{"compound": "orthorhombic BTe", "space_group": "Fmm2", "system": "[010]–[100] shear strain: +3.38%", "method": "DFT (LDA)", "strain energy [meV/atom]": 1.464, "shear stress component [GPa]": 0.675}